Computed values

hydroxylated monoclinic HfO2(-111), with 2.3 terminal OH and 2.3 bridging OH per nm², Cl atom (bonded to Hf of the surface) of intact adsorbed SOCl2, coverage 0.76 per nm² / HSE06 ΔSCF on r²SCAN+rVV10 geometries (remark: its lab check passed, but had no case like this; partly dissociated, with a bond stretched by over 18%; at best metastable, as a reacted form is lower) / Cl 2p3/2 binding energy (referenced to the vacuum level of the adsorbate-free surface, calibrated to one measured line) 203.15 eV
m-HfO2(001) between two Ti3AlC(001) contacts, added Cl atom (bonded to 1 Ti at 2.43 Å and 3 Hf at 2.43 to 2.95 Å; 2.2 Å into the monoclinic HfO2(001) from the electrode's outer plane) at Cl on O's site (2.2 Å into the monoclinic HfO2(001) from the electrode's outer plane) in a stack / r²SCAN ΔSCF (remark: atoms' shifts narrowly missed their lab check; one small model of the interface; the stack's own moments are left out; the oxide's binding energies are probably too high) / Cl 2p3/2 core-electron binding energy (CEBE) from the Fermi level, with one-line calibration to experiment 200.37 eV
fluorinated wurtzite ZnO(10-10), with 11.9 F per nm², Cl atom (in BCl2; bonded to B; one of 2 alike) of reacted BCl3 (split into BCl2 (on O) and Cl (on Zn)), coverage 0.75 per nm² / r²SCAN ΔSCF on r²SCAN+rVV10 geometries (remark: its lab check passed, but had no case like this; the surface is metastable, as it has a lower form; other products may be lower) / Cl 2p3/2 binding energy (referenced to the vacuum level of the adsorbate-free surface, calibrated to one measured line) 206.38 eV
AlN(10-10) (clean surface), Cl atom (bonded to Ta) of intact adsorbed TaCl5, adsorbate coverage of 1.08 per nm² / r²SCAN ΔSCF on r²SCAN+rVV10 geometries (remark: its lab check passed, but had no case like this; partly dissociated, with a bond stretched by over 18%; at best metastable, as a reacted form is lower) / Cl 2p3/2 binding energy (referenced to the vacuum level of the adsorbate-free surface, calibrated to one measured line) 203.21 eV
amorphous Al2O3 on bixbyite In2O3(001), added Cl atom (bonded to 4 In at 2.43 to 2.79 Å; 2.5 Å into the bixbyite In2O3 from the interface) at an O vacancy with added Cl (charge +1; 2.5 Å into the bixbyite In2O3 from the interface) in a stack / r²SCAN ΔSCF on HSE06 geometries (remark: atoms' shifts narrowly missed their lab check; one small model of the interface; includes a wider rearrangement of the stack) / core-level Cl 2p3/2 binding energy (from the valence band maximum of bixbyite In2O3, calibrated to one measured line) 197.71 eV
clean Pt(111), Cl atom (bonded to 3 Pt of the surface) of the adsorbed product of the step SiCl4 → SiCl3* + Cl*, adsorbate coverage of 0.94 per nm² / r²SCAN ΔSCF on r²SCAN+rVV10 geometries (remark: its lab check passed, but had no case like this; the program warned about the relaxation's electronic state; the product may have lower forms) / EB(Cl 2p3/2) (EF = 0, calibrated to one experimental line) 198.42 eV
clean amorphous Al2O3 surface, Cl atom (bonded to Si, and to Al of the surface) of intact adsorbed SiH2Cl2, adsorbate coverage of 0.90 per nm² / PBEsol ΔSCF on r²SCAN+rVV10 geometries (remark: its lab check passed, but had no case like this; one small patch, and a learned potential made the glass; at best metastable, as a reacted form is lower) / Cl 2p3/2 binding energy (referenced to the vacuum level of the adsorbate-free surface, calibrated to one measured line) 206.71 eV
clean NiSi(010) (Pnma setting, b the shortest axis), Cl atom (bonded to W, and to Ni of the surface; one of 2 alike) of intact adsorbed WCl5, adsorbate coverage of 0.89 per nm² / RPBE ΔSCF on r²SCAN+rVV10 geometries (remark: its lab check passed, but had no case like this; the thin slab distorts; the surface is metastable, as it has a lower form; at best metastable, as a reacted form is lower) / EB(Cl 2p3/2) (EF = 0, calibrated to one experimental line) 198.27 eV
clean Ta(110), Cl atom (bonded to 3 Ta of the surface) of reacted ClF3 (split into Cl (on Ta) and 3 × F (on Ta)), adsorbate coverage of 0.81 per nm² / RPBE ΔSCF on r²SCAN+rVV10 geometries (remark: its lab check passed, but had no case like this; other products may be lower) / EB(Cl 2p3/2) (EF = 0, calibrated to one experimental line) 199.70 eV
a-Al2O3/a-InGaZnO4 stack, added Cl atom (bonded to 1 Al at 2.18 Å and 1 In at 2.58 Å with an angle of 108°; 2.1 Å into the amorphous Al2O3 from the interface) at an O vacancy with added Cl (charge +1; 2.1 Å into the amorphous Al2O3 from the interface) in a stack / r²SCAN ΔSCF on HSE06 geometries (remark: atoms' shifts narrowly missed their lab check; one small model of the interface; includes a wider rearrangement of the stack) / core-level Cl 2p3/2 binding energy (on a scale that puts the mean O 1s line of the amorphous Al2O3 at 531 eV, calibrated to one measured line of each element) 199.81 eV
OH-terminated Si(111) (one OH per surface Si atom), Cl atom (bonded to Hf; one of 4 alike) of intact adsorbed HfCl4, adsorbate coverage of 0.87 per nm² / HSE06 ΔSCF on r²SCAN+rVV10 geometries (remark: its lab check passed, but had no case like this; an idealized termination) / Cl 2p3/2 binding energy (referenced to the vacuum level of the adsorbate-free surface, calibrated to one measured line) 203.27 eV
bare Cu(100), Cl atom (in Cl2HSi; bonded to Si) of reacted SiHCl3 (split into Cl2HSi (on Cu) and Cl (on Cu)), coverage 0.99 per nm² / r²SCAN ΔSCF on r²SCAN+rVV10 geometries (remark: its lab check passed, but had no case like this; other products may be lower) / EB(Cl 2p3/2) (EF = 0, calibrated to one experimental line) 199.02 eV